Computed values

Within ωB97M-V/SMD//B3LYP-D4, the solution-phase oxidation by HO2⁻ of the Si–Ge linkage in Si(OH)2F–GeH3 (a cluster mimicking SiGe, with water as solvent) (3 additional explicit water molecules, 1 M etchant, stepwise oxidation) (remark: this method missed its lab check; the vibrations don't confirm a saddle) is found to have a ΔE_elec of TS1 (Si-O formation) vs. separated reactants of -56.3 kJ/mol.

the aqueous reaction of the H2PO4⁻ ion with BF2-OSi(OH)3 (a model cluster for borosilicate glass) that breaks the B–O bond (associative pathway, 3 additional explicit waters, etchant concentration 1 mol/L) was studied in ωB97M-V/SMD//B3LYP-D4 (remark: this method missed its lab check; no saddle was found, so a constrained structure stands in for it), where its ΔE_elec of TS1 (B-O formation) vs. separated reactants equals -53.9 kJ/mol and its E_elec of transition state TS2 (B–O cleavage with 2-fold H transfer) relative to the sum of the isolated reactant energies equals -53.1 kJ/mol.

Within ωB97M-V/SMD//B3LYP-D4, aqueous Si–O cleavage of Si(OH)F2-OH by the HF/H3O⁺ pair (with 3 extra water molecules treated explicitly, 1 mol L⁻¹ preassembled etchant, via an associative pathway) (remark: this method missed its lab check) is found to have an Eel(TS1) − Eel(separated reactants) for Si–F bond formation with H transfer of -21.8 kJ/mol and a ΔE_elec of the first intermediate (adduct) vs. separated reactants of -67.0 kJ/mol.

Within ωB97M-V/SMD//B3LYP-D4, the Si-Si bond-breaking attack of OH⁻(aq) on the Si(SiH3)F2-SiH3 cluster model of silicon (+1 explicit H2O, [etchant] = 1 M, associative route) (remark: this method missed its lab check; no saddle was found, so a constrained structure stands in for it; with so few waters the separated reactants lie too high, so the etchant seems too reactive) is found to have an Eel(TS1) − Eel(separated reactants) for Si–O bond formation with H transfer of -19.2 kJ/mol.

Within ωB97M-V/SMD//B3LYP-D4, the reaction of the SiGe model cluster GeH(OH)2-SiH3 with HF2⁻ and NH4⁺ in water that breaks the Ge–Si bond (with 3 extra water molecules treated explicitly, 1 mol L⁻¹ preassembled etchant, via an associative pathway) (remark: this method missed its lab check; no saddle was found, so a constrained structure stands in for it) is found to have a ΔE_elec of TS1 (Ge-F formation) vs. separated reactants of -3.6 kJ/mol.

Within ωB97M-V/SMD//B3LYP-D4, Si-Si bond cleavage in SiF3-SiH2PH2 by OH⁻ in aqueous solution (P-doped Si cluster model) (associative pathway, 3 additional explicit waters, etchant concentration 1 mol/L) (remark: this method missed its lab check; no saddle was found, so a constrained structure stands in for it) is found to have an Eel(TS1) − Eel(separated reactants) for Si–O bond formation with H transfer of -27.4 kJ/mol.

Within ωB97M-V/SMD//B3LYP-D4, acid hydrolysis by H3O⁺ of the Si–H bond of the silicon model cluster Si(SiH3)2F–H in water (associative pathway, 3 additional explicit waters, etchant concentration 1 mol/L) (remark: this method missed its lab check; no saddle was found, so a constrained structure stands in for it; probably too high, as the hydronium must stay beside the bond) is found to have a ΔE_elec of TS1 (Si-O formation) vs. separated reactants of 13.8 kJ/mol.

HF2⁻ attack on a Si(OH)F2-GeH3 cluster representing SiGe with Si–Ge bond rupture in aqueous medium (associative pathway, 3 additional explicit waters, etchant concentration 1 mol/L) was studied in ωB97M-V/SMD//B3LYP-D4 (remark: this method missed its lab check), where its ΔE_elec of TS1 (Si-F formation) vs. separated reactants equals -47.4 kJ/mol, its ΔE_elec of the first intermediate (adduct) vs. separated reactants equals -73.0 kJ/mol, its electronic energy of the second transition state relative to the separated reactants (Si-F forms and 4 H transfers) equals -31.2 kJ/mol, its electronic energy of the addition intermediate Int2 relative to the separated-reactant asymptote equals -89.4 kJ/mol, its electronic energy ΔE of the third TS (rupture of the Si–Ge bond) measured from the isolated reactants equals -44.6 kJ/mol and its electronic energy of INT3 with respect to the isolated reactants, scissile bond broken and a new group attached to the central atom equals -50.7 kJ/mol.

Within ωB97M-V/SMD//B3LYP-D4, H2O2/F⁻ oxidation of the Si-Si bond in the silicon cluster model SiF3-SiH3, in water (3 extra explicit H2O, preassociated etchant at 1 mol/L, multistep oxidation) (remark: this method missed its lab check; no saddle was found, so a constrained structure stands in for it) is found to have a ΔE_elec of TS1 (Si-F formation) vs. separated reactants of -19.5 kJ/mol.

Si–Si bond oxidation by H2O2 in the presence of HF in water (SiH(SiH3)F-SiH3 cluster model of Si) (3 extra explicit H2O, preassociated etchant at 1 mol/L, multistep oxidation) was studied in ωB97M-V/SMD//B3LYP-D4 (remark: this method missed its lab check), where its Eel(TS1) − Eel(separated reactants) for Si–O bond formation with H transfer equals 0.8 kJ/mol, its electronic energy of the adduct intermediate relative to the separated reactants equals -9.3 kJ/mol, its electronic energy of the second transition state relative to the separated reactants (2 Si-O bonds form, Si-Si breaks and O-O breaks) equals 28.6 kJ/mol and its electronic energy of the product complex relative to the isolated reactants equals -581.6 kJ/mol.

Within ωB97M-V/SMD//B3LYP-D4, aqueous HF attack on the In-O bond joining In(OH)2(H2O) and OSn(OH)3 in a cluster model of an In/Ga/Zn/Sn oxide like IGZO or ITO (explicit solvation by 3 further H2O, 1 mol dm⁻³ etchant, mechanism in which the metal first coordinates the new ligand) (remark: this method missed its lab check; includes the metal's uptake of water; the metal may hold too few waters; forms with a further bridge, which can be much lower, were left out) is found to have a ΔEel(separated reactants → TS1, In–F formation + 2 H transfers) of -141.3 kJ/mol.

the aqueous-phase hydrolysis of the Si-N linkage by water in the Si(CH3)2(NH2)-NHSiH3 cluster representing SiCN (neat H₂O, associative path, 3 added explicit H₂O) was studied in ωB97M-V/SMD//B3LYP-D4 (remark: this method missed its lab check; no saddle was found, so a constrained structure stands in for it), where its ΔE_elec of TS1 (Si-O formation) vs. separated reactants equals 24.9 kJ/mol.

Within ωB97M-V/SMD//B3LYP-D4, the reaction of Si(NHSiH3)3-NH2 (cluster model of silicon nitride) with HO2⁻ in water that cleaves the Si-N bond of the cluster while leaving the O-O bond of HO2⁻ intact (associative pathway, 3 additional explicit waters, etchant concentration 1 mol/L) (remark: this method missed its lab check) is found to have a ΔE_elec of TS1 (Si-O formation) vs. separated reactants of -29.3 kJ/mol, a ΔE_elec of the first intermediate (adduct) vs. separated reactants of -53.2 kJ/mol, an Eel(TS2, H transfer) − Eel(separated reactants) of -27.2 kJ/mol and an electronic energy ΔE of the third TS (rupture of the Si–N bond) measured from the isolated reactants of -50.1 kJ/mol.